amorphous InGaZnO4, O atom (bonded to 1 In, 2 Ga and 1 Zn; 2.49 Å from the defect) at an O vacancy holding one H (charge -1; as H on metal; the missing O was bonded to 2 Ga and 1 Zn; nearest metals In at 2.0 Å, In at 2.1 Å, In at 2.4 Å, Ga at 2.8 Å and Ga at 3.5 Å); r²SCAN (remark: such values missed their lab check; a learned potential made the glass; it may ionize in a larger cell; metals trap two of the electrons, and in HSE06 such forms are almost never as stable as charge +1); nuclear quadrupole coupling constant C_Q of ¹⁷O 1.62 MHz; EFG tensor asymmetry 0.64